Simulation summary

α-cristobalite SiO$_{2}$(101) with 4.9 Q³ silanols/nm², Si atom (in C4H13N2OSi; bonded to O and 2 N, and to O of the surface) of the adsorbed product of the step O-SiH(NMe2)2* + H2O2 → O-Si(NMe2)2(OH)* + H2O (earlier: SiH(NMe2)3 binds at O-H and loses NMe2 as HNMe2), adsorbed at an areal density of 0.61/nm²; r²SCAN on r²SCAN+rVV10 geometries (remark: the product may have lower forms); Bader atomic charge q(Si) in the electronic ground state 3.15 e; Si Bader charge (core-hole state, incl. hole charge) 3.27 e; core-hole-induced increase in the adsorbate's Bader electron count (overestimates CT) 0.20
Si(111)–CH$_{3}$ (one Si–CH$_{3}$ bond on each surface Si), surface Si atom (bonded to C and 2 Si, and to O of the adsorbate; 1.8 Å below the adsorbate-free surface's top heavy atom; one of 2 alike) beside reacted RuO4 (split into HORu (with H from the slab, on C) and 3 × O (on Si)), adsorbed at an areal density of 0.87/nm²; r²SCAN on r²SCAN+rVV10 geometries (remark: other products may be lower); Bader atomic charge q(Si) in the electronic ground state 1.45 e; Si Bader charge (core-hole state, incl. hole charge) 0.43 e; difference between the highest and lowest initial-state Si 2p3/2 shifts of like atoms 0.05 eV